Q: What does PBEsol ΔSCF on r²SCAN+rVV10 geometries give for a C atom (in C5H14OSbSeSi; bonded to 3 H and Si; one of 3 alike) of the adsorbed product of the step O-Sb(OEt)2* + Se(SiMe3)2 → O-Sb(OEt)(Se(SiMe3))* + SiMe3(OEt) (earlier: Sb(OEt)3 binds at O-H and loses OEt as EtOH) on α-cristobalite SiO2(101) slab with single (Q3) silanols at a coverage of 4.9 nm⁻² (adsorbate coverage of 0.61 per nm²) (remark: its lab check passed, but had no case like this; the product may have lower forms; less sure, as electrons probably drifted into a level that the hole pulls down)?
A: The BE(C 1s) relative to E_vac of the surface prior to adsorption (single-line experimental calibration) is 289.84 eV.